## melt-quenched amorphous InGaZnO4 (quench rate 3 K/ps), O atom (neighbours Ga at 1.93 Å (which has 4 O), Zn at 1.93 Å (4 O), In at 2.10 Å (5 O), Zn at 2.34 Å (5 O); H at 2.04 Å; 1.78 Å from the defect) at an O vacancy holding one H (charge -1; as H on metal; the missing O was bonded to 1 In, 1 Ga and 2 Zn; nearest metals Ga at 1.2 Å, Ga at 1.7 Å, Ga at 2.8 Å, Zn at 3.0 Å and In at 3.3 Å)
DFT (r2SCAN) results
remark: such values missed their lab check; a learned potential made the glass; it may ionize in a larger cell; metals trap two of the electrons, and in HSE06 such forms are almost never as stable as charge +1
¹⁷O quadrupole coupling constant (C_Q): 3.96 MHz
electric field gradient asymmetry parameter: 0.67